{"compound": "baddeleyite (ZrO2)", "system": "C_O-Sr_Zr pair, C1-symmetric defect at the 4-fold O site, q = -2", "method": "PBEsol at r2SCAN's lattice", "remark": "the structure may be metastable in r2SCAN", "C-O bond distance at the defect site [Å]": 1.523}